Simulation summary

Q: What does PBEsol + Boltzmann transport give for Lu$_{2}$Ni$_{2}$In (Cmmm) (with b the longer of the a and b axes) (remark: the same calculation in r2SCAN missed its lab check)?
A: The a-axis electron mean free path at 295 K, ρλ/ρ$_{ph}$ is 9.49 nm, the electron mean free path λ along b at 295 K, from the ρλ product and the phonon-limited resistivity is 8.58 nm, the electron mean free path λ along c at 295 K, from the ρλ product and the phonon-limited resistivity is 9.04 nm, the current-weighted average electronic mean free path in the a direction at 295 K is 10.3 nm, the current-weighted electron mean free path along the b axis at 295 K is 9.06 nm and the λ$_{e}$ along c (current-weighted, T = 295 K) is 9.81 nm.